Simulation summary

Compound, Space group, Method, Closest Mg–H contact distance [Å], Closest Ba–H contact distance [Å], Closest Mg–Sb contact distance [Å]
BaMgSbH, P3m1, r2SCAN+rVV10, 1.91, 2.77, 2.79